Computed values

Compound & Space group & System & Method & Remark & Result \\
\hline
Cr6GaSi & Pm-3 & - & r2SCAN + SOC & - & magnetocrystalline anisotropy coefficient -0.029 MJ/m³; magnetocrystalline energy -0.0030 meV per magnetic atom \\
AlPuNa2H8 & P2/m, #10 & - & r2SCAN shifted to the HSE06 gap & - & coefficient of direct absorption for 589 nm light 13 per μm \\
CaSr2Te3 & P-3m1, #164 & mobile electrons & HSE06 + SOC & - & peak τ-scaled power factor σS²/τ at 300 K 10 ×10¹⁰ W/(m K² s); peak τ-scaled power factor σS²/τ at 600 K 27 ×10¹⁰ W/(m K² s); peak τ-scaled power factor σS²/τ at 900 K 49 ×10¹⁰ W/(m K² s) \\
AuNi2CoSc4 & R-3m, #166 & Mössbauer hyperfine parameters of 197Au & r2SCAN & - & QS(Au) -0.56 mm/s; Au-site Vzz -5.33 ×10²¹ V/m²; Au quadrupolar asymmetry parameter ηQ 0.00 \\
Tm2Au & Pnma & 197Au Mössbauer spectrum & r2SCAN & - & QS(Au) 2.30 mm/s; Au-site Vzz 18.8 ×10²¹ V/m²; Au quadrupolar asymmetry parameter ηQ 0.99 \\
PtY2S & R-3m, #166 & - & r2SCAN & - & plasma frequency 2.88 eV; root-mean-square Fermi velocity 3.64 ×10⁵ m/s; resistivity–mean free path product (ρλ) 23.6 ×10⁻¹⁶ Ω m²; ωp,min 1.83 eV; maximum plasma frequency 3.28 eV; ρ0λ along the best axis 18.7 ×10⁻¹⁶ Ω m² \\
A-lanthanum oxide & - & Pt at the La position, in the growth environment that most promotes this defect & r2SCAN with HSE06 band edges & further charges may be stable & defect formation energy of the +3 charge state for EF at the valence band edge -1.87 eV; defect formation energy of the +2 charge state for EF at the valence band edge -1.15 eV; defect formation energy of the +1 charge state for EF at the valence band edge -0.06 eV \\
tetragonal NbAs(001) on a ReO3-type UO3(110) substrate & - & - & r2SCAN+rVV10 & - & interfacial dipole -0.91 eV \\
Rh3CoHf4 & I4/mmm, #139 & - & r2SCAN + SOC & - & mL(Hf) with the spin axis along [0 1 −0.15] -0.004 μ_B; mL(Co) with the spin axis along [0 1 −0.15] 0.078 μ_B; mL(Hf) with the spin axis along [0 1 0.85] 0.001 μ_B; mL(Co) with the spin axis along [0 1 0.85] 0.078 μ_B \\
Si2N2O & Cmc21 & C on N's site next to O on N's site & HSE06 & C_N–O_N(0) is lower with its parts further apart & pairing energy (C_N^1- + O_N^1+ ⇌ (C_N-O_N)^0, positive means attraction) 0.95 eV \\
cubic ZnS(110) on a tetragonal BaAu2O4(112) substrate & - & - & r2SCAN+rVV10 & - & work of separation (WoS) 1.52 J/m2; interfacial dipole 0.27 eV \\
Mg3CaGeN4 & Cm, #8 & Ca on the Mg site, 2a site (0.79, 0, 0.15), in equilibrium with the host's decomposition products & r2SCAN with HSE06 band edges & - & formation energy with the Fermi level at midgap 0.67 eV \\